Computed values

RbNaMnBr4 (space group P21/m, monoclinic) by r2SCAN+U+rVV10 => volume 32.2 Å³/atom
Ba6NpO8 (space group Fm-3m, cubic) by DFT-r2SCAN => volume 21.6 Å³/atom
ordered BaTe0.5Se0.5 (space group R-3m, rhombohedral) by r2SCAN+rVV10 => volume 39.5 Å³/atom
NbFeCo (space group Imma) by DFT-r2SCAN => volume 13.5 Å³/atom
NiSbO2 (space group R-3m) by r2SCAN+U => volume 13.0 Å³/atom
Ni3CuGa2 (space group P4/mmm, tetragonal) by DFT-r2SCAN => volume 11.6 Å³/atom
Co2Ti3W(PO4)6 (space group R3, rhombohedral) by r2SCAN+U => volume 12.3 Å³/atom
Cs3Mg2GeBr9 (space group P-3m1) by r2SCAN+rVV10 => volume 31.6 Å³/atom